## NiTa2O6 (P42/mnm), (110) surface
r2SCAN results
ionization potential (IP): 6.8 eV